First-principles data

Calculations on the intermetallic ZrTi4Ir (1 0 0) surface [C2/m, no. 12] (8.1 Å thick layer) with rev-vdW-DF2 (remark: doubtful: it includes the strain energy of another functional's geometry) yield a surface energy of 2.49 J/m².
Calculations on the intermetallic RhCu2Al3 (11-20) surface [P-3m1, no. 164] (6.3 Å thick layer) with HISS (remark: doubtful: it includes the strain energy of another functional's geometry) yield a surface energy of 1.50 J/m².
Calculations on the intermetallic MnPd3Ga2 (1 1 0) surface [P4/mmm, no. 123] (4.4 Å thick layer) with DFT-PBEsol yield a surface energy of 1.17 J/m².
With mBEEF, we obtain for the (110) surface of Cr4Fe5 [I4/mmm] (11.8 Å film) (remark: doubtful: it includes the strain energy of another functional's geometry) a surface energy of 2.95 J/m².
Calculations on the intermetallic Fe2Ir3 (0001) surface [R-3m, no. 166] (10.6 Å thick layer) with SevenNet-l3i5 (machine-learned potential) yield a surface energy of 2.17 J/m².
With hybrid DFT (HSE06), we obtain for the (001) surface of Ti3W [Cmcm] (6.6 Å film) (remark: doubtful: it includes the strain energy of another functional's geometry) a surface energy of 2.26 J/m².
With DFT (r2SCAN), we obtain for the intermetallic Mg3La2Pd2 (1 0 0) surface [C2/m, no. 12] (14.4 Å thick layer) a surface energy of 1.03 J/m².
With r2SCAN+SOC, we obtain for the HgZn3S3Te (11-20) surface [P3m1, no. 156] (6.0 Å thick layer) (remark: doubtful: it includes the strain energy of another functional's geometry) a surface energy of 0.28 J/m².
Calculations on the intermetallic MgYbGa4 (11-20) surface [P-6m2, no. 187] (10.9 Å thick layer) with HSE12s (remark: doubtful: it includes the strain energy of another functional's geometry) yield a surface energy of 0.94 J/m².
With DFT (r2SCAN), we obtain for the intermetallic Ba5Sr2Au2 (11-20) surface [P-3m1, no. 164] (8.9 Å thick layer) a surface energy of 0.41 J/m².
With hybrid DFT (HSE06), we obtain for the In3Al2P3As2 (1 0 0) surface [Imm2, no. 44] (8.2 Å thick layer) a surface energy of 0.68 J/m².
With r2SCAN+SOC, we obtain for the (100) surface of SrCuGaN [P4/nmm] (15.0 Å film) (remark: doubtful: it includes the strain energy of another functional's geometry) a surface energy of 1.04 J/m².
With optPBE-vdW, we obtain for the LaCN2F (1 0 0) surface [Cmcm, no. 63] (5.8 Å thick layer) (remark: doubtful: it includes the strain energy of another functional's geometry) a surface energy of 0.93 J/m².
Calculations on the (1 0 0) facet of zirconium tantalum tungsten carbide (Zr2Ta2WC5) [C2/m, no. 12] (4.6 Å thick layer) with PET-MAD-S 1.6 (machine-learned potential) yield a surface energy of 3.76 J/m².
Calculations on the (1 0 0) facet of vanadium aluminum oxide (VAlO3) [P21/m, no. 11] (4.9 Å thick layer) with hybrid DFT (HSE06) (remark: not the ground state) yield a surface energy of 1.51 J/m².
With DFT (LDA), we obtain for the Sr2CdPAs (1 1 0) surface [Cmc21, no. 36] (12.6 Å thick layer) (remark: doubtful: it includes the strain energy of another functional's geometry) a surface energy of 0.98 J/m².
With DFT (r2SCAN), we obtain for the intermetallic ThCd2 (10-11) surface [P6/mmm, no. 191] (10.6 Å thick layer) a surface energy of 0.96 J/m².
Calculations on the (100) surface of InBi [P4/nmm] (9.8 Å film) with SevenNet-l3i5 (machine-learned potential) yield a surface energy of 0.27 J/m².
Calculations on the (001) surface of YInO3 [Pnma] (10.9 Å film) with r2SCAN+D3(BJ) yield a surface energy of 1.68 J/m².
With BEEF-vdW, we obtain for the (110) surface of Mg3Zn2Sn [P4/mmm] (11.7 Å film) (remark: doubtful: it includes the strain energy of another functional's geometry) a surface energy of 0.58 J/m².
With hybrid DFT (HSE06), we obtain for the intermetallic Pd5Zn4Al (1 1 0) surface [P4/mmm, no. 123] (4.4 Å thick layer) (remark: doubtful: it includes the strain energy of another functional's geometry) a surface energy of 1.25 J/m².
With SevenNet-0 (machine-learned potential), we obtain for the (10-10) surface of Co2NiGa3 [P-3m1] (3.5 Å film) a surface energy of 1.57 J/m².
Calculations on the Ga5P2Sb3 (11-20) surface [R3m, no. 160] (6.2 Å thick layer) with PET-OMAD-S (machine-learned potential) yield a surface energy of 0.55 J/m².
Calculations on the (1 0 0) facet of barium palladium phosphide (BaPdP) [I41md, no. 109] (6.6 Å thick layer) with DFT-PBEsol yield a surface energy of 0.94 J/m².